Computed values

1. MgAl₂Se₂S₂ in R-3m: r²SCAN+rVV10 (remark: or more) mh* along the heaviest direction 50 mₑ
2. zinc-blende MgS: r2SCAN meta-GGA mh* along the heaviest direction 1.58 mₑ, splitting between the top two valence bands at the VBM 0.00 eV, minimum VB1–VB2 splitting over states near the VBM 0.00 eV, magnitude of the exchange splitting of the valence band edge 0.00 eV
3. brownmillerite Ba₂In₂O₅: r2SCAN meta-GGA (remark: or more) mh* along the heaviest direction 50 mₑ
4. Ca2Ge in Pnma: r2SCAN meta-GGA mh* along the heaviest direction 1.98 mₑ, splitting between the top two valence bands at the VBM 0.40 eV, minimum VB1–VB2 splitting over states near the VBM 0.30 eV, magnitude of the exchange splitting of the valence band edge 0.00 eV
5. BaTe₃O₇ in P2₁/c: r2SCAN meta-GGA mh* along the heaviest direction 23.66 mₑ, splitting between the top two valence bands at the VBM 0.13 eV, minimum VB1–VB2 splitting over states near the VBM 0.00 eV, magnitude of the exchange splitting of the valence band edge 0.00 eV
6. Bi2TiO5 in Cmc21: r²SCAN+rVV10 mh* along the heaviest direction 6.00 mₑ, splitting between the top two valence bands at the VBM 0.28 eV, minimum VB1–VB2 splitting over states near the VBM 0.16 eV, magnitude of the exchange splitting of the valence band edge 0.00 eV
7. PbBi₂Se₄ in R-3m: r²SCAN+rVV10 mh* along the heaviest direction 0.80 mₑ, splitting between the top two valence bands at the VBM 1.00 eV, minimum VB1–VB2 splitting over states near the VBM 0.60 eV, magnitude of the exchange splitting of the valence band edge 0.00 eV
8. Rb₂AgNbSe₄ in Fddd: r2SCAN meta-GGA mh* along the heaviest direction 4.78 mₑ, splitting between the top two valence bands at the VBM 0.14 eV, minimum VB1–VB2 splitting over states near the VBM 0.00 eV, magnitude of the exchange splitting of the valence band edge 0.00 eV
9. SrSbO₂Cl in Cmcm: r²SCAN+rVV10 (remark: or more) mh* along the heaviest direction 50 mₑ
10. SrGe₂O₅ in C2/c: r2SCAN meta-GGA (remark: or more) mh* along the heaviest direction 50 mₑ
11. Ba₂ZnTeO₆ in C2/m: r2SCAN meta-GGA mh* along the heaviest direction 4.36 mₑ, splitting between the top two valence bands at the VBM 0.12 eV, minimum VB1–VB2 splitting over states near the VBM 0.04 eV, magnitude of the exchange splitting of the valence band edge 0.00 eV
12. BaTe₃ in P-42₁m: r2SCAN meta-GGA mh* along the heaviest direction 1.55 mₑ, splitting between the top two valence bands at the VBM 0.39 eV, minimum VB1–VB2 splitting over states near the VBM 0.00 eV, magnitude of the exchange splitting of the valence band edge 0.00 eV